First-principles data

LDA (VWN) predicts that VSTe [P3m1] has a net magnetic moment μ of 0.29 μ_B/atom.
r2SCAN gives ScNbCo4 [F-43m] a mean atomic volume of 12.6 A^3/atom.
DD-RSH-CAM predicts that NaBSiS4 [I-4] has a theoretical band gap Eg of 5.22 eV.
PBEsol gives WMoRh6 [P-6m2] a lowest ω_opt(Γ) (< 0 if imaginary) of 116.7 cm^-1, a phonon resistivity ρph perpendicular to c at room temperature of 19.31 μΩ·cm, a phonon-induced electrical resistivity in the c direction at room temperature of 17.53 μΩ·cm, a dimensionless electron–phonon coupling λel-ph of 0.391 and an electron MFP at room temperature of 6.666 nm.